Calculated properties

| compound | space group | functional | remark | enthalpy of mixing ΔH_mix from the P3̄m1 end members Co₂Ni₂Cu and Ru₂Ni₂Cu [meV/atom] |
|---|---|---|---|---|
| Cu₃Ni₆Ru₅Co | P31m, trigonal | r²SCAN | doubtful: it includes the strain energy of another functional's geometry | 20.40 |